Calculated properties

At the r2SCAN+rVV10 level, C18H13BrN2O [P-1, no. 2] shows a n(C 2p) per atom summed over filled states of 2.7, an occupied C 2p band center relative to the valence band maximum of -5.39 eV, a n(H 1s) per atom summed over filled states of 0.7, an occupied H 1s band center relative to the valence band maximum of -6.56 eV, a n(O 2p) per atom summed over filled states of 3.8 and an occupied O 2p band center relative to the valence band maximum of -6.13 eV.

According to r2SCAN meta-GGA, BaMgZn2In2 [P-3m1] has a n(Ba 5p) per atom summed over filled states of 6.0, a DOS-weighted average of E − E_F over occupied Ba 5p states of -13.84 eV, a n(Zn 3d) per atom summed over filled states of 10, a DOS-weighted average of E − E_F over occupied Zn 3d states of -7.57 eV, a n(In 5s) per atom summed over filled states of 1.6 and a DOS-weighted average of E − E_F over occupied In 5s states of -5.69 eV.